Calculated properties

iron aluminum germanide Fe6AlGe in P4/mmm, No. 123 by r2SCAN -> largest atomic moment 2.65 μB, magnetisation 1.77 T, size of the spin polarisation at Fermi level 26 %, lead of parallel spins over the best other order 114 meV per magnetic atom
MnNi4 in Cmmm by revTPSS -> largest atomic moment 3.19 μB, magnetisation 1.26 T, size of the spin polarisation at Fermi level 13 %, lead of parallel spins over the best other order 19 meV per magnetic atom [measured: Ni0.8Mn0.2 (alloy): ordered moment 0.98 μB (for Mn, 96 K, in 20 kOe field, neutron diffuse scattering), saturation moment per atom 0.43 μB (96 K, at elevated temperature, not extrapolated to 0 K, magnetization)]